DFT (PBEsol) run on C6 Cu3 Fe1 N6 (P3̄1m, No. 162) (remark: doubtful) finished: lattice parameter along the a axis = 6.533 Å, unit-cell edge length c = 6.955 Å
DFT (r2SCAN) run on ordered MgZr₀.₅Ti₀.₅Ni₂Bi₂ (I4̄, No. 82) finished: lattice parameter along the a axis = 6.162 Å, unit-cell edge length c = 12.34 Å, crystallographic density D_x = 8.921 g/cm^3, mean nearest-neighbour (NN) spacing = 2.627 Å
HSE06+D3 run on C2 Cl1 N1 O1 (P1̄, No. 2) finished: lattice parameter along the a axis = 4.126 Å, cell parameter along the b axis = 6.893 Å, unit-cell edge length c = 6.842 Å, crystallographic density D_x = 1.590 g/cm^3, mean nearest-neighbour (NN) spacing = 1.281 Å, minimum distance from C to its nearest neighbors = 1.152 Å
DFT (r2SCAN) run on W2Co3Ag3 (Amm2) finished: lattice parameter along the a axis = 4.311 Å, cell parameter along the b axis = 5.344 Å, unit-cell edge length c = 10.04 Å, crystallographic density D_x = 12.46 g/cm^3, mean nearest-neighbour (NN) spacing = 2.466 Å, minimum distance from Co to its nearest neighbors = 2.284 Å
DFT (r2SCAN) run on Cr3 Ge2 V3 (R32, No. 155), biaxially strained by +1.6% in the (0001) plane finished: lattice parameter along the a axis = 6.650 Å, unit-cell edge length c = 7.932 Å, crystallographic density D_x = 7.446 g/cm^3, mean nearest-neighbour (NN) spacing = 2.394 Å, minimum distance from Cr to its nearest neighbors = 2.331 Å, maximum first-shell bond length around chromium = 2.908 Å
DFT (r2SCAN) run on ordered Sn₀.₂₅Ge₀.₇₅Te (R3̄m, No. 166) finished: lattice parameter along the a axis = 4.288 Å, unit-cell edge length c = 42.17 Å, crystallographic density D_x = 6.282 g/cm^3, mean nearest-neighbour (NN) spacing = 3.018 Å
DFT (PBEsol) run on Bi1 K2 Li1 (Cmcm, No. 63) finished: lattice parameter along the a axis = 10.60 Å, cell parameter along the b axis = 8.696 Å, unit-cell edge length c = 6.312 Å, crystallographic density D_x = 3.357 g/cm^3, mean nearest-neighbour (NN) spacing = 3.178 Å
DFT (PBEsol) run on CrRu3 (Pmmn) finished: lattice parameter along the a axis = 4.192 Å, cell parameter along the b axis = 5.324 Å, unit-cell edge length c = 4.610 Å, crystallographic density D_x = 11.46 g/cm^3, mean nearest-neighbour (NN) spacing = 2.583 Å
DFT (r2SCAN) run on Cu8 Sn1 (I4/mmm, No. 139) finished: lattice parameter along the a axis = 7.769 Å, unit-cell edge length c = 3.753 Å, crystallographic density D_x = 9.193 g/cm^3, mean nearest-neighbour (NN) spacing = 2.506 Å
DFT (r2SCAN) run on Mn2SeTe (Pmmn), +2% biaxial strain in the (001) plane (remark: not the ground state) finished: lattice parameter along the a axis = 4.073 Å, cell parameter along the b axis = 5.821 Å, unit-cell edge length c = 7.931 Å, crystallographic density D_x = 5.588 g/cm^3, mean nearest-neighbour (NN) spacing = 2.784 Å, minimum distance from Mn to its nearest neighbors = 2.727 Å
DFT (r2SCAN) run on ordered In₀.₅Ga₀.₅Bi (C2/m, No. 12), biaxially strained by +1.6% in the (001) plane finished: lattice parameter along the a axis = 7.072 Å, cell parameter along the b axis = 5.516 Å, unit-cell edge length c = 11.89 Å, crystallographic density D_x = 8.633 g/cm^3, mean nearest-neighbour (NN) spacing = 2.901 Å, minimum distance from In to its nearest neighbors = 2.856 Å
DFT (r2SCAN) run on Ge2 Si1 Sn3 (P3m1, No. 156), biaxially strained by -0.75% in the (0001) plane finished: lattice parameter along the a axis = 4.266 Å, unit-cell edge length c = 21.37 Å, crystallographic density D_x = 5.221 g/cm^3, mean nearest-neighbour (NN) spacing = 2.588 Å, minimum distance from Ge to its nearest neighbors = 2.400 Å, maximum first-shell bond length around germanium = 2.666 Å
DFT (PBEsol) run on Se4 Sn1 Tl2 Zn1 (I4̄2m, No. 121) finished: lattice parameter along the a axis = 7.976 Å, unit-cell edge length c = 6.562 Å, crystallographic density D_x = 7.229 g/cm^3, mean nearest-neighbour (NN) spacing = 2.704 Å
DFT (r2SCAN) run on Al1 Ga2 P3 (Cm, No. 8), at 2 GPa finished: lattice parameter along the a axis = 14.22 Å, cell parameter along the b axis = 3.821 Å, unit-cell edge length c = 9.135 Å, crystallographic density D_x = 3.607 g/cm^3, mean nearest-neighbour (NN) spacing = 2.343 Å, minimum distance from P to its nearest neighbors = 2.341 Å
DFT (r2SCAN) run on Ba2Y2Sn2O (I4/mmm) finished: lattice parameter along the a axis = 4.839 Å, unit-cell edge length c = 18.25 Å, crystallographic density D_x = 5.485 g/cm^3, mean nearest-neighbour (NN) spacing = 2.861 Å
r2SCAN+rVV10 run on Cu1 S2 Se1 Si1 (C2/m, No. 12) finished: lattice parameter along the a axis = 12.68 Å, cell parameter along the b axis = 3.390 Å, unit-cell edge length c = 9.597 Å, crystallographic density D_x = 3.791 g/cm^3, mean nearest-neighbour (NN) spacing = 2.197 Å, lattice parameter β (conventional cell) = 94.58 °
DFT (r2SCAN) run on Ag2 Bi4 Mg2 Sr3 (P3̄m1, No. 164), biaxially strained by +2.4% in the (0001) plane finished: lattice parameter along the a axis = 4.987 Å, unit-cell edge length c = 16.43 Å, crystallographic density D_x = 6.396 g/cm^3, mean nearest-neighbour (NN) spacing = 3.079 Å, minimum distance from Bi to its nearest neighbors = 2.880 Å, maximum first-shell bond length around bismuth = 3.022 Å
r2SCAN+D3(BJ) run on Pt1 S6 Sn1 Ti1 (R3, No. 146) finished: lattice parameter along the a axis = 6.122 Å, unit-cell edge length c = 17.24 Å, crystallographic density D_x = 4.934 g/cm^3, mean nearest-neighbour (NN) spacing = 2.412 Å
hybrid DFT (HSE06) run on Be1 Se2 (Pnnm, No. 58), at 6 GPa finished: lattice parameter along the a axis = 4.777 Å, cell parameter along the b axis = 5.763 Å, unit-cell edge length c = 3.560 Å, crystallographic density D_x = 5.657 g/cm^3, mean nearest-neighbour (NN) spacing = 2.350 Å, minimum distance from Se to its nearest neighbors = 2.338 Å
HSE06+D3 run on Al1 Cl1 S1 (R3m, No. 160) finished: lattice parameter along the a axis = 3.625 Å, unit-cell edge length c = 18.85 Å, crystallographic density D_x = 2.193 g/cm^3, mean nearest-neighbour (NN) spacing = 2.151 Å, minimum distance from Al to its nearest neighbors = 2.076 Å, maximum first-shell bond length around aluminum = 2.300 Å; vs experiment: Al1 Cl1 S1 (orthorhombic): density 1.87 g/cm³
DFT (PBEsol) run on Mg1 Ni2 O4 (I4₁/a, No. 88), moments aligned ferromagnetically finished: lattice parameter along the a axis = 5.841 Å, unit-cell edge length c = 8.072 Å, crystallographic density D_x = 4.961 g/cm^3, mean nearest-neighbour (NN) spacing = 1.885 Å
DFT (r2SCAN) run on Ag1 Al5 Ni1 Rh1 (P3m1, No. 156), at 6 GPa finished: lattice parameter along the a axis = 4.141 Å, unit-cell edge length c = 7.788 Å, crystallographic density D_x = 5.805 g/cm^3, mean nearest-neighbour (NN) spacing = 2.463 Å, minimum distance from Ni to its nearest neighbors = 2.495 Å, maximum first-shell bond length around nickel = 3.076 Å
DFT (r2SCAN) run on VPt3Zn2 (P4/mmm), +1.6% biaxial strain in the (001) plane finished: lattice parameter along the a axis = 2.830 Å, unit-cell edge length c = 10.76 Å, crystallographic density D_x = 14.78 g/cm^3, mean nearest-neighbour (NN) spacing = 2.672 Å, minimum distance from Pt to its nearest neighbors = 2.663 Å, maximum first-shell bond length around platinum = 2.830 Å
r2SCAN+D3(BJ) run on C6H2B2Cl2Se4 (P-1) finished: lattice parameter along the a axis = 4.120 Å, cell parameter along the b axis = 7.370 Å, unit-cell edge length c = 10.28 Å, crystallographic density D_x = 2.619 g/cm^3, mean nearest-neighbour (NN) spacing = 1.528 Å